DFT results

| Compound | System | Theory | IAO atomic charge on the departing Si atom [e] |
|---|---|---|---|
| third transition state for cleavage of the Ge–Si bond in the SiGe cluster model GeH(SiH<sub>3</sub>)F-SiH<sub>3</sub> by OH⁻ in aqueous solution | 3 further explicit waters, etchant at 1 mol/L, associative path; at this point: H transfer | ωB97M-V/SMD//B3LYP-D4 | -0.04 |